Computed values

crystal  case  functional  remark  result
bare TiSi₂(001) in the C54 phase  reaction HfCl4 → HfCl4* (between the inhibitors) at a full inhibitor layer of (dimethylamino)trimethylsilane (bound by SiMe3(NMe2) → SiC3H9* + C2H6N*; 1.3 per nm²), 1.57 nm² periodic slab model  r2SCAN+rVV10  not checked against measurements; the inhibitors move aside, over an unknown barrier; the slab has a lower form  energy of the adsorbed products relative to the separated reactants -2.31 eV
amorphous In-Zn-O with In:Zn = 1:2  Zn atom (neighbours O at 1.90, 1.91 and 1.95 Å; H at 1.85 Å; nearest metal In at 3.04 Å; 1.85 Å from the defect) at an O vacancy holding two H (charge +2; as one H on metal and a hydroxyl; the missing O was bonded to 2 In and 2 Zn; nearest metals Zn at 1.9 Å, In at 2.0 Å, In at 2.3 Å, Zn at 3.0 Å and Zn at 3.5 Å)  LAK on r2SCAN geometries  such values missed their lab check; a learned potential made the glass  ⁶⁷Zn quadrupole coupling constant (C_Q) 30.5 MHz; quadrupole asymmetry parameter η 0.49
CH₂CCH₂ on Ni-terminated δ-Ni₂Si(100), indexed with b < a < c  -  r2SCAN+rVV10//rev-vdW-DF2  the same calculation in rev-vdW-DF2 missed its lab check  E_ads (negative if bound) -1.97 eV; formation energy with CH₄(g) and H₂(g) as reference states 3.23 eV
polar orthorhombic (Pca21) HfO2 with Sb on 18.8% of the cation sites and compensating vacancies on 4.69% of the O sites  stress-free, one quasi-random Hf26Sb6O61 cell  HSE06  -  direction-averaged clamped-strain static permittivity 23.9; static k value along the long a-axis at fixed strain 21.7; b-axis static k value at fixed strain 24.7; clamped static relative permittivity along the polar axis c 25.2